With r2SCAN, we obtain for W3ReB4 (Imm2, no. 44) (no spin) a shear modulus of 187 GPa and a Young's modulus of 478 GPa.

With PBE, we obtain for Tm3Pt4Ge4 (Immm, no. 71) a shear modulus of 64.1 GPa and a Young's modulus of 166 GPa.